Simulation summary

formula  space group  theory  result
Bi9Sb  Cm, No. 8  r²SCAN+rVV10  ρλ along the worst axis 123 ×10⁻¹⁶ Ω m²
Ca2AgZn  P4/mmm, No. 123  r2SCAN  ρλ along the worst axis 10.5 ×10⁻¹⁶ Ω m²
LaPdSb3  Pbcm, No. 57  r²SCAN+rVV10  ρλ along the worst axis 281 ×10⁻¹⁶ Ω m²
LaScSi  P4/nmm, No. 129  r2SCAN  ρλ along the worst axis 31.5 ×10⁻¹⁶ Ω m²; transport spin polarization P_t 23 %
CaAu6In2  C2/m, No. 12  r2SCAN  ρλ along the worst axis 21.4 ×10⁻¹⁶ Ω m²
LaTiGe3  P63/mmc, No. 194  r2SCAN  ρλ along the worst axis 36.7 ×10⁻¹⁶ Ω m²
Y2Rh9B6  P6/mmm, No. 191  r2SCAN  ρλ along the worst axis 26.0 ×10⁻¹⁶ Ω m²
CaYIr2Al  Imm2, No. 44  r2SCAN  ρλ along the worst axis 26.9 ×10⁻¹⁶ Ω m²
Cu3Ag  C2/m  r2SCAN  ρλ along the worst axis 8.59 ×10⁻¹⁶ Ω m²
Sc2Mn4Zn3C3  C2/c, No. 15  r2SCAN  ρλ along the worst axis 49.1 ×10⁻¹⁶ Ω m²
Ga5Al4  I4/mmm, No. 139  r2SCAN  ρλ along the worst axis 6.27 ×10⁻¹⁶ Ω m²
Ni2Rh2Ir5  C2/m, No. 12  r2SCAN  ρλ along the worst axis 14.2 ×10⁻¹⁶ Ω m²
Co2PtSi2  P4/mbm, No. 127  r2SCAN  ρλ along the worst axis 22.6 ×10⁻¹⁶ Ω m²
Ni2RuRh2  P-3m1, No. 164  r2SCAN  ρλ along the worst axis 12.8 ×10⁻¹⁶ Ω m²
V2CoNi  P4/mmm, No. 123  r2SCAN  ρλ along the worst axis 9.79 ×10⁻¹⁶ Ω m²
Y2RuAg2  I4/mmm, No. 139  r2SCAN  ρλ along the worst axis 21.6 ×10⁻¹⁶ Ω m²